First-principles data

compound	space group	system	method	remark	result	expt.
Cs$_2$Rb$_2$HgBi$_2$ (11-20)	#166	6.4-Å-thick slab	HSE06 hybrid DFT	-	calculated E$_g$ 0.87 eV	-
ThZrTiO6	Cm	(010) surface, 7.8 Å film	r2SCAN+rVV10	doubtful: it includes the strain energy of another functional's geometry	E$_{surf}$ 1.21 J m⁻²	-
TaCo	#194	-	PET-OMat-S (machine-learned potential)	-	V/N 14.2 Å³ per atom	-
MgCdZn2O4	I-42m	-	HSE06 hybrid DFT	-	a-axis length 4.727 Å; unit-cell parameter c 9.271 Å	-
Zr$_5$Al$_3$	#69	-	DFT (PBEsol)	-	DOS within ~0.4 eV of E$_F$ 0.917 states/eV per atom	-
ordered Mg$_{0.5}$Zn$_{0.5}$O	#129	-	RS-DDH	-	calculated maximum gap around the Fermi energy 4.733 eV; calculated energy gap between occupied and unoccupied states 4.733 eV	Mg0.5Zn0.5O (alloy): band gap = 4.5 eV (film, metastable solid solution)
ordered In$_{0.875}$Ga$_{0.125}$Se$_{0.625}$S$_{0.375}$	#156	antimony dopant on a sulfur site (site 3 of 3), on 1 of 12 sublattice sites	rVV10	doubtful: the moment doesn't fit the electron count, so bands are partly filled on this k-mesh	total magnetic moment per cell 0.810 μB; maximum local spin moment 0.137 μB	-
CuInSeS	#1	-	DFT-LDA	doubtful: it includes the strain energy of another functional's geometry	formation energy from the elements -0.49 eV/atom	-
SrMn$_2$F$_6$ (0 1 0)	#12	6.1-Å-thick slab	HSEsol	not the ground state	maximum local spin moment 4.457 μB	-
TiMo$_4$ (0001)	#166	9.1-Å-thick slab	HSE06 hybrid DFT	-	work function 3.96 eV	-
HfZr$_2$Ti$_3$Sn$_3$	#38	-	BLYP	-	DOS within ~0.4 eV of E$_F$ 0.823 states/eV per atom	-
RbHgBiBr$_6$ (11-20)	#149	3.7-Å-thick slab	r2SCAN meta-GGA	-	mean nearest-neighbor separation 2.749 Å; film thickness measured between the outermost atomic centers 3.561 Å; closest atom–atom distance 2.470 Å	-
ordered AgGaS$_{0.5}$Se$_{1.5}$ (1 0 0)	#5	16.3-Å-thick slab	r2SCAN meta-GGA	-	ionisation energy 6.34 eV	-
In$_2$Se (0001)	#194	11.3-Å-thick slab	r2SCAN meta-GGA	-	mean nearest-neighbor separation 2.976 Å; film thickness measured between the outermost atomic centers 9.322 Å; closest atom–atom distance 2.958 Å	-
MgLaNi$_2$Si$_2$ (11-20)	#164	8.2-Å-thick slab	HSE06 hybrid DFT	-	DOS within ~0.2 eV of E$_F$ 0.544 states/eV per atom	-
TaMoN	P4/nmm	Mn substituting for Mo, 1 in 8	DFT (PBEsol)	-	DOS within ~0.4 eV of E$_F$ 0.328 states/eV per atom	-
AgBiOS	#129	-	HSE06+D3	-	V/N 17.4 Å³ per atom	-
Co$_2$Ni$_3$	#166	-	DFT (PBEsol)	without LO-TO splitting	highest-frequency Γ mode without LO–TO splitting 300 cm^-1	-
half-Heusler ZrNiBi	-	iron dopant on a nickel site, on 1 of 8 sublattice sites	HSE06 hybrid DFT	-	DOS within ~0.4 eV of E$_F$ 0.396 states/eV per atom	-
BaCo3NiO8	R-3m	Cu substituting for Ni, 1 in 4	EV93	doubtful	calculated energy gap between occupied and unoccupied states 0.000 eV	-
SrCoAsO$_6$	#149	neutral cobalt self-interstitial, 27-site supercell, all Δμ = 0 relative to the elemental phases	HSE06 hybrid DFT	-	formation energy E$_f$ -6.59 eV	-
CuSnBiTe$_3$ (0 1 0)	#11	8.5-Å-thick slab	vdW-DF2	-	conduction band minimum below the vacuum level 4.01 eV	-
MgZnBi	#12	2D slab, N = 2 layers	rVV10	-	mean nearest-neighbor separation 2.772 Å; height difference Δz between the highest and lowest atoms 12.13 Å; average interlayer spacing 7.448 Å	-
Sr$_2$ZnIn$_2$	#12	-	r2SCAN meta-GGA	-	DOS within ~0.4 eV of E$_F$ 0.621 states/eV per atom	-